First-principles data

BaGd2S4 (Pnma) by DFT-HSE06 → calculated direct band gap 2.62 eV
RhAcK<sub>2</sub>O<sub>5</sub> (Immm) by DFT-r2SCAN → Ac 5f orbital occupancy per atom 0.4, DOS-weighted average of E − E<sub>F</sub> over occupied Ac 5f states -2.58 eV, O 2p orbital occupancy per atom 4.9, DOS-weighted average of E − E<sub>F</sub> over occupied O 2p states -2.55 eV
Al<sub>3</sub>Zn<sub>2</sub>Mg<sub>2</sub> (C2/m) by DFT-r2SCAN (remark: metallic, and in good metals electrons carry most of the heat) → K/G 2.22, longitudinal sound velocity 5.59 km/s, speed of sound (transverse waves) 2.97 km/s, average sound velocity 3.32 km/s, Debye temperature (Θ<sub>D</sub>) 379 K, κ<sub>ph</sub>,min 0.94 W/m·K
IrVNb<sub>2</sub> (Ama2) by DFT-r2SCAN → calculated bandgap energy 0.0 eV
Sc<sub>2</sub>ErTl<sub>3</sub>Se<sub>6</sub> (C2/m) by r2SCAN+rVV10 (remark: 4f levels left out) → convex hull distance ΔE<sub>hull</sub> 4 meV per atom, D<sub>calc</sub> 7.05 g/cm^3, ΔE<sub>f</sub> with SOC -1.470 eV/atom
CuTlO (I-4m2) by DFT-r2SCAN → O 2p orbital occupancy per atom 5.0, oxygen 2p band centre (filled states only, valence band top at zero) -3.86 eV
FeAsO<sub>4</sub> (P6<sub>4</sub>22) by r2SCAN+U shifted to the HSE06 gap → ordinary index n<sub>o</sub> at 589 nm (E ⊥ c) 1.70, refractive index at 589 nm for light polarized along c 1.71
Sc7Ir2Te2 (Imm2), 193Ir Mössbauer spectrum by DFT-r2SCAN → Ir isomer shift δ (vs. Ir metal) 2.49 mm/s
Sc2Rh5SnB2 (P4/mbm) by DFT-r2SCAN → V/N 14 Å^3/atom
InZnMgY (F-43m) by DFT-r2SCAN → formation energy -0.4 eV/atom
C13H17NO3SSe2 (P-1) by r2SCAN+rVV10 shifted to the HSE06 gap → long-wavelength refractive index 1.80, ion-clamped dielectric constant 3.26, n(589 nm) 1.85, Δn(λ → ∞) 0.152, double refraction for 589 nm light 0.186, lowest photon energy with direct absorption coefficient α<sub>dir</sub> ≥ 1 μm⁻¹ 2.69 eV
GeH<sub>3</sub>Cl (Cmc2<sub>1</sub>) by r2SCAN+rVV10 shifted to the HSE06 gap → n (E ∥ a, λ = 589 nm) 1.68, b-axis refractive index at 589 nm 1.74, refractive index at 589 nm for light polarized along c 1.76
Nb<sub>4</sub>SiC<sub>2</sub>P (P-6m2) by DFT-r2SCAN → C11 346 GPa, C12 134 GPa, C13 176 GPa, C33 374 GPa, C44 201 GPa
CdV<sub>2</sub>O<sub>10</sub>P<sub>2</sub> (P2<sub>1</sub>/c) by r2SCAN+U → magnetization M 0.1 Bohr magnetons per atom
Rh<sub>3</sub>Ca<sub>2</sub>As (R-3m) by DFT-r2SCAN → closest Rh–As contact distance 2.55 angstrom, closest Ca–Rh contact distance 2.93 angstrom
ZnCu<sub>3</sub>Ti<sub>8</sub> (P4/mmm) by DFT-r2SCAN → mean Bader charge on copper atoms -1.21 e, mean Bader charge on zinc atoms -1.10 e
Sn<sub>3</sub>Rh<sub>4</sub>Te (Pm) by DFT-r2SCAN → density of states at the Fermi level with spin-orbit coupling 0.22 per eV per atom
L10 NiCo (P4/mmm) by DFT-r2SCAN → Co 3d orbital occupancy per atom 7.7, DOS-weighted average of E − E<sub>F</sub> over occupied Co 3d states -3.00 eV, Ni 3d orbital occupancy per atom 8.8, DOS-weighted average of E − E<sub>F</sub> over occupied Ni 3d states -2.42 eV
W<sub>2</sub>K<sub>2</sub>O<sub>7</sub> (P2<sub>1</sub>/c) by r2SCAN + SOC → valence-band spin splitting 0.00 meV, linear spin-splitting coefficient for holes 0.00 eV Å, spin splitting of the conduction band 0.00 meV, conduction-band spin-splitting constant α 0.00 eV Å
ZnRhZr<sub>4</sub> (I422) by DFT-r2SCAN → formation energy -0.4 eV/atom
AgNiPtO4 (Imma) by r2SCAN+U → magnitude of m<sub>s</sub>(Ni) with SOC 1.42 μB, total spin mag. moment incl. SO coupling 1.01 μB per formula unit
Rh<sub>4</sub>NiCo<sub>3</sub> (I4/mmm) by DFT-r2SCAN → site-resolved magnetic moment (Ni) 0.96 μB, site-resolved magnetic moment (Rh) 0.96 μB
RhFeZnO<sub>4</sub> (Imma) by r2SCAN+U → Zn 3d orbital occupancy per atom 9.9, zinc 3d band centre (filled states only, valence band top at zero) -5.84 eV, Fe 3d orbital occupancy per atom 5.7, iron 3d band centre (filled states only, valence band top at zero) -6.85 eV, Rh 4d orbital occupancy per atom 7.3, rhodium 4d band centre (filled states only, valence band top at zero) -2.40 eV
NiIr2Zn5 (I4/mmm) by DFT-r2SCAN → real part ε<sub>1</sub> of the complex permittivity for 633 nm light -8.6, imaginary part of the relative permittivity at 633 nm 19
RhNiZr<sub>2</sub> (Amm2) by DFT-r2SCAN → C44 19.2 GPa, C55 52.4 GPa, C66 66.1 GPa
Al<sub>2</sub>Cu<sub>5</sub>Si (I4/mmm) by DFT-r2SCAN → product of resistivity and electron mean free path along the least favourable axis 9.47 ×10⁻¹⁶ Ω m²
Zn<sub>2</sub>Sc (P-62m) by DFT-r2SCAN → Sc 3d orbital occupancy per atom 2.2, DOS-weighted average of E − E<sub>F</sub> over occupied Sc 3d states -1.56 eV, Zn 3d orbital occupancy per atom 9.9, DOS-weighted average of E − E<sub>F</sub> over occupied Zn 3d states -7.36 eV
Zn<sub>3</sub>Cu<sub>2</sub>Ti<sub>3</sub> (Immm) by DFT-r2SCAN → magnetization M 0.0 Bohr magnetons per atom
ScFeRhIr (F-43m) by DFT-r2SCAN → closest Fe–Rh contact distance 2.69 angstrom, closest Sc–Ir contact distance 2.69 angstrom
Zr<sub>2</sub>ON<sub>2</sub> (P1) by DFT-r2SCAN → bulk elastic modulus 212 GPa
SrCaOTe (P4/nmm) by DFT-r2SCAN → bulk elastic modulus 51 GPa
Ti<sub>6</sub>CN (P-31c) by DFT-r2SCAN → closest Ti–N contact distance 2.07 angstrom, closest Ti–C contact distance 2.10 angstrom